compound  symmetry  system  functional  remark  result
BaBS3  P1  -  DD-RSH-CAM  -  calculated widest gap near the Fermi level 3.572 eV; calculated gap between filled and empty levels 3.572 eV
GaInSb2  Pm, #6  Vac_Sb^{0} defect (site 1 of 6), 24-atom cell  r2SCAN  doubtful: the k-mesh, or the interpolation on it, may be too coarse  mean outward shift of the defect site's first shell of neighbours -0.247 Å; largest shift of a host atom 1.114 Å
Y2TaPd9  P4/mmm  neutral B interstitial, 24-atom cell, from the pure elements  HSE06  doubtful: it includes the strain energy of another functional's geometry  defect formation energy 0.54 eV
Ga4Mg3Zn(100) slab  Immm, #71  6.0 Å film  r2SCAN  -  surface energy 0.64 J/m²